* BiAs2SbSe3Te3, 2D sheet: revPBE (remark: doubtful: it includes the strain energy of another functional's geometry) energy of mixing from Bi3SbSe3Te3 and As3SbSe3Te3 as such sheets 7.080 meV/atom
* body-centered cubic elemental rubidium: r2SCAN density of states within about 0.4 eV of the Fermi level 0.846 states/eV per atom